Simulation summary

Calculations on orthorhombic Li5Sr2Ag5 in Pmmm, no. 47 with DFT (r2SCAN) yield a nearest-neighbour Li–Li distance of 2.76 Å, a Li–Ag nearest-neighbor distance of 2.77 Å and a Sr–Ag nearest-neighbor distance of 3.29 Å.
With DFT (r2SCAN), we obtain for orthorhombic Y2Ni2Pd in Immm, no. 71 a bulk modulus B of 104 GPa.
With DFT (r2SCAN), we obtain for Ti6RuGa3 in P21/m an occupation n_4p per Ga atom of 2.5 and a gallium 4p band centre (filled states only, Fermi level at zero) of -2.80 eV.
Calculations on trigonal RbMgNpBr6 in P-31c, no. 163 with r²SCAN+U yield a magnitude of the Mg quadrupole coupling constant of 0.626 MHz, a maximum magnesium nuclear quadrupole resonance (NQR) frequency of 0.184 MHz, a V_zz at the Br nucleus of -10.1 ×10²¹ V/m², a quadrupole asymmetry parameter for bromine of 0.41, a magnitude of the Br quadrupole coupling constant of 75.0 MHz and a maximum bromine nuclear quadrupole resonance (NQR) frequency of 38.6 MHz.
Calculations on β-Mn2V2O7 with r²SCAN+U yield an elastic stiffness constant C46 of 2.3 GPa.
With DFT (r2SCAN), we obtain for orthorhombic Mn2Pt5Al in Pbam, no. 55 a Mn 3d projected DOS at the Fermi level (states/eV per Mn atom) of 0.19, a Pt 5d projected DOS at the Fermi level (states/eV per Pt atom) of 0.29 and an Al 3p projected DOS at the Fermi level (states/eV per Al atom) of 0.22.
Calculations on Ba2Sr2Mg in I4/mmm with DFT (r2SCAN) yield a worst-axis ρ_0λ of 63.2 ×10⁻¹⁶ Ω m² and a current spin polarization of -6 %.
Calculations on YInSn2Br8 in P2/m with r²SCAN+rVV10 yield a volume of 35.0 Å³/atom.
Calculations on tetragonal BaCoAl6 in P4/mmm, no. 123 with DFT (r2SCAN) yield a bare conduction-electron plasma energy E_p of 4.47 eV, a minimum principal-axis bare plasma energy ħω_p,min of 3.25 eV, a first (lowest) plasmon energy of 12.94 eV, a total solar absorptance of an opaque surface of 41 %, a T_vis of a 10 nm film of 22 % and a spectral extent of optical hyperbolicity of 0.00 eV.
Calculations on FrMoF6 in Immm with r²SCAN+U yield an E_VBM − E_VBM(opposite spin) of 2.99 eV.
Calculations on Ba2Hf3Se8 in C2/m with r²SCAN+rVV10 yield a computed direct gap E_g,dir with spin-orbit coupling included of 1.52 eV.
Calculations on tetragonal Fr2HgCl2F2 in I4/mmm, no. 139 with r²SCAN + SOC yield a spin splitting ΔE_VB of 0.00 meV, a valence-band linear Rashba/Dresselhaus spin-splitting coefficient of 0.00 eV Å, a conduction-band spin splitting of 0.00 meV and a CB spin-splitting coefficient α of 0.00 eV Å.
With DFT (r2SCAN), we obtain for RhIrIn4 in P4/mmm a worst-axis ρ_0λ of 24.5 ×10⁻¹⁶ Ω m².
Calculations on tetragonal Ti4CoIn3 in P4/mmm, no. 123 with DFT (r2SCAN) yield a volume of 17.6 Å³/atom.
With DFT (r2SCAN), we obtain for 99Ru Mössbauer spectroscopy of tetragonal Zr6RuPd in I4/mmm, no. 139 a Ru Mössbauer isomer shift with respect to ruthenium metal of 0.12 mm/s, a Ru quadrupole coupling constant of -0.54 mm/s, a V_zz at the Ru nucleus of -6.95 ×10²¹ V/m² and a quadrupole asymmetry parameter for ruthenium of 0.00.
Calculations on tetragonal RbKNpO4 in I4mm, no. 107 with DFT (r2SCAN) yield a conduction-band effective mass of 2.30 m₀.